First-principles data

Calculations on wurtzite GaN alloyed with Li and Zr at 4.17% and 8.33% of the cation sites, respectively (stress-free, one quasi-random Ga42Zr4Li2N48 cell) with r²SCAN+rVV10 yield a crystallographic density of 5.916 g/cm³, an effective polar-mode frequency perpendicular to the c-axis of 539 cm-1 and an effective frequency of polar phonons polarised along c of 496 cm-1.
With r²SCAN+rVV10, we obtain for w-Al$_{0.83}$Sc$_{0.17}$N:Gd with Gd at 2.08% of cation sites (stress-free, one quasi-random Al39Sc8GdN48 cell) a crystallographic density of 3.495 g/cm³, an effective polar-mode frequency perpendicular to the c-axis of 632 cm-1 and an effective frequency of polar phonons polarised along c of 548 cm-1.
Calculations on disorder due to antisite defects in NiAl (space group No. 221) (long-range order parameter 0.75, where 1 is ordered and 0 random) with DFT (PBEsol) yield a volumetric mass density of 5.95 g/cm³ and a ΔV/V$_{0}$ vs. the defect-free crystal with equal site count (uncertainty ≥ 0.5 percentage points) of 2.4 %.
Calculations on tetragonal (P42/nmc) ZrO2 with Sc on 6.25% of the cation sites and Nb on 6.25% of the cation sites (stress-free, one quasi-random Zr28Sc2Nb2O64 cell) with r²SCAN+rVV10 yield a crystallographic density of 5.978 g/cm³ and an effective phonon frequency of the polar modes of 203 cm-1.